r2SCAN meta-GGA predicts that NbTiN2 [P4/mmm] has a theoretical band gap of 0.00 eV.

HSEsol predicts that TlVO3 [Pbcm, no. 57] has a theoretical smallest direct gap of 3.999 eV.

GGA-PBEsol gives a neutral Ti vacancy (site 1 of 2) in Ti2Pt2GeSi [R3m] (24-atom cell, from the pure elements) a formation energy of 4.51 eV.

r2SCAN meta-GGA gives neutral V_Hg (site 6 of 6) in Hg6SSe2Te3 [P3m1, no. 156] (supercell size: 36 atoms) a mean outward shift of the defect site's first shell of neighbours of -0.161 Å and a largest shift of a host atom of 0.290 Å.

GGA-PBE predicts that V substituting for Ti (site 2 of 3) in Ti3WAl8 [Amm2] (1 in 9) has a density of states within about 0.4 eV of the Fermi level of 0.532 states/eV per atom.

DFT-LDA gives Ge substituting for Sb in SbVS4 [P-6m2] (1 in 4) (remark: doubtful: it includes the strain energy of another functional's geometry) a substitution energy of -0.70 eV.

GGA-PBE gives neutral N_i in ZrTi3N4 [Cmmm, no. 65] (supercell size: 32 atoms) a largest shift of a host atom of 0.653 Å.

MACE-MPA-0 (machine-learned potential) gives the (010) surface plane of W3Ag2 [Fmmm, no. 69] (film thickness 6.7 Å) a surface energy of 1.91 J/m2.

r2SCAN meta-GGA predicts that the (010) surface plane of cotunnite-type CaF2 (film thickness 3.6 Å) has an ionization potential of 9.69 eV. Experimentally, CaF2 (Fm-3m) has an ionisation energy of 11.96 eV (printed as work function, counted from valence band top).

r2SCAN meta-GGA gives neutral N_i in Al6P5N [P31m, no. 157] (supercell size: 36 atoms) a net spin moment of the cell of 1 μB and a largest spin moment on one atom of 0.290 μB.

r2SCAN meta-GGA predicts that TiSiO4 [F-43m, no. 216] has a highest zone-centre vibration of the computed cell of 1161 cm⁻¹.

GGA-PBE gives neutral C_i in V5Si3 [P6_3/mcm, no. 193] (supercell size: 32 atoms) a largest shift of a host atom of 0.062 Å.

PET-MAD-S 1.6 (machine-learned potential) gives neutral V_S (site 1 of 2) in WSeS [P-3m1, no. 164] (36-atom host supercell, chemical potentials taken from the elemental phases) (remark: doubtful: it includes the strain energy of another functional's geometry) a formation energy of 3.54 eV.

GGA-PBEsol gives Si_In in InN [F-43m, no. 216] (substituted fraction x = 1/16) a lattice constant a of 4.931 Å, a mean distance from the doped site to its 4 nearest neighbours of 1.799 Å and a change in volume per atom of -2.821 %.

DFT-LDA predicts that a neutral Se vacancy in Cd2SeTe [P-4m2] (32-atom cell, from the pure elements) (remark: doubtful: it includes the strain energy of another functional's geometry) has a formation energy of 2.97 eV.

r2SCAN meta-GGA predicts that As_Ge (site 1 of 2) in Ti2GeSi3 [P2, no. 3] (substituted fraction x = 1/6) has a density of states within about 0.4 eV of the Fermi level of 0.321 states/eV per atom.

r2SCAN meta-GGA predicts that the (001) surface plane of arsenopyrite-type RuSbTe (film thickness 6.1 Å) (remark: doubtful: it includes the strain energy of another functional's geometry) has a surface energy of 0.86 J/m2.

PET-OMat-S (machine-learned potential) predicts that MgCd2ZnTe4 [Cm, no. 8] has a volume of 34.1 Å³/atom.

GGA-PBEsol gives Zn2SnGeO6 [R3, no. 146] a volume of 10.9 Å³/atom.

GGA-PBE predicts that the (100) surface plane of TaW [Cmmm, no. 65] (film thickness 6.5 Å) has a surface energy of 3.54 J/m2.

r2SCAN meta-GGA predicts that the (010) surface plane of TiMo [Cmmm, no. 65] (film thickness 4.6 Å) has a density of states within about 0.2 eV of the Fermi level of 1.163 states/eV per atom.

rVV10 gives neutral Se_i in AsSbSe3 [Pnma, no. 62] (supercell size: 40 atoms) a largest shift of a host atom of 1.190 Å.

GGA-PBE predicts that C_N (next to 6 Zr) in Hf3Zr4N7 [P-1, no. 2] (substituted fraction x = 1/14) has a substitution energy of 1.23 eV.

DFT-LDA predicts that the (311) surface plane of fcc Al (film thickness 10.9 Å) (remark: doubtful: it includes the strain energy of another functional's geometry) has a surface energy of 1.25 J/m2. In experiments on Al (Fm-3m), the mean surface energy is 0.98 J/m² (solid-vapor surface).